Computed values

| crystal | system | method | remark | solute energy on the Si3N4 fracture surface minus that on a substitutional site in bulk MoSi2 [eV] |
|---|---|---|---|---|
| Mn on the Mo site at the tetragonal MoSi2(110)‖β-Si3N4(0001) coincidence interface | one solute atom per 0.53 nm², matched at 3:1 surface cells, rotated by 29.9°, Si3N4 strained by 3.1% and 2.8% | r²SCAN | not checked against measurements; an idealized interface, with no sites tried inside the Si3N4; the fracture surfaces are metastable; includes a transfer of charge that parted faces wouldn't have | -0.78 |